Computed values

1. Sb3Te2 (space group R-3m): r2SCAN meta-GGA density of states within about 0.4 eV of the Fermi level 0.490 states/eV per atom